First-principles data

Formula & Case & Theory & Remark & Result \\
\hline
α-cristobalite SiO2(101) with 4.9 NH2 per nm² & band of the Si-N stretch of NH2 bonded to Si (mixed with the motion of the slab's own bonds; one mode per cell) at the reacting site before the step N-H* + SiMe3(NMe2) → N-SiMe3* + HNMe2, 1.6 nm² cell & rev-vdW-DF2 & one of several forms of this termination & mean length of the stretching bonds 1.719 Å \\
otherwise H-terminated Si(001)-2×1 & band of the Si-H stretch of SiH2 bonded to two Si (the lower in wavenumber of 2 such; one mode per cell) at the reacting site before the step Cl* + H* → HCl(g) (with both atoms from the first of two neighbouring top atoms that aren't dimerised (SiH-Cl and SiH-H); each site atom also has an outer H), computational cell 2.4 nm² in area & r2SCAN+rVV10 & - & mean length of the stretching bonds 1.492 Å; Cartesian force constant between the bond's two atoms (along the bond) 15.9 eV/Å² \\